{"formula": "trigonal Rb₂O", "sg": "P3̄m1, no. 164", "xc": "LDA", "remark": "doubtful: it includes the strain energy of another functional's geometry", "E − E(Fm3̄m) [meV/atom]": 55.57}
{"formula": "cubic ZrGe", "sg": "F4̄3m, no. 216", "xc": "PBEsol", "E − E(Fm3̄m) [meV/atom]": 1106}
{"formula": "Sr2AuSb", "sg": "P4/mmm", "xc": "PBEsol+D3(BJ)", "remark": "doubtful: it includes the strain energy of another functional's geometry", "E − E(Fm3̄m) [meV/atom]": 75.47}
{"formula": "tetragonal Li₂O", "sg": "P4₂/mnm, no. 136", "case": "initial space group P42/mnm", "xc": "r2SCAN", "E − E(Fm3̄m) [meV/atom]": 77.61}
{"formula": "hexagonal HfGe", "sg": "P6₃/mmc, no. 194", "case": "initialized in the NiAs-type phase", "xc": "PET-OMAD-S (machine-learned potential)", "E − E(Fm3̄m) [meV/atom]": 133.1}